DFT results

Ba3Al2Si3 (#189) by DFT (PBE) -> formation energy -0.33 eV per atom
cubic Cs2AgCrCl6 by r²SCAN+rVV10 -> largest atomic moment 2.75 μB, magnetisation 0.00 T, lead of parallel spins over the best other order -4 meV per magnetic atom
VF3 (Pnma) by r²SCAN+U -> largest atomic moment 1.54 μB, magnetisation 0.45 T, lead of parallel spins over the best other order 5 meV per magnetic atom
EuIF (#166) by r²SCAN+rVV10 -> volume 28.2 Å³ per atom
Rb8Rh2O9 (P-1) by r2SCAN meta-GGA -> formation energy -1.21 eV per atom
Ac2CoMnO6 (#12), transition: Curie by r²SCAN+U fit to orders -> Curie-Weiss temperature by the fit to orders 494 K, magnon bandwidth by the fit to orders 172 meV, spin-wave stiffness by the fit to orders 222 meV Å²
BaCuGe2O6 (#40) by r2SCAN meta-GGA -> volume 16.1 Å³ per atom
MnNbSbO6 (#102) by r²SCAN+U -> density 5.70 g/cm³
UMn2P2 (#139) by DFT (PBE) -> formation energy -0.80 eV per atom
BeSiS3 (#20) by r2SCAN meta-GGA -> calculated least direct gap 3.28 eV
scheelite-type NH4ReO4 by G0W0 with the Bethe-Salpeter equation (from r²SCAN) -> calculated optical gap by G0W0 and the Bethe-Salpeter equation 4.42 eV, energy of the lowest direct exciton by G0W0 and the Bethe-Salpeter equation 4.42 eV, calculated binding energy of the exciton that the optical gap counts 2.84 eV
Ti4Co7Si4 (#215) by r2SCAN meta-GGA -> density 6.57 g/cm³, energy above competing phases 30 meV/atom, cohesive energy 5.37 eV/atom, states at Fermi level 0.34 per eV per atom
CsKCa2F6 (Cmmm) by r²SCAN0 -> net magnetic moment 0.00 μB per atom
Cs2LiScI6 (#166) by r²SCAN+rVV10 -> net magnetic moment 0.00 μB per atom
KAgO2 (#12) by r2SCAN meta-GGA -> bulk modulus 50 GPa
ordered Ba0.5Ca0.5Bi (#44) by r2SCAN meta-GGA -> density 6.25 g/cm³, energy above competing phases 96 meV/atom, cohesive energy 3.10 eV/atom, states at Fermi level 0.16 per eV per atom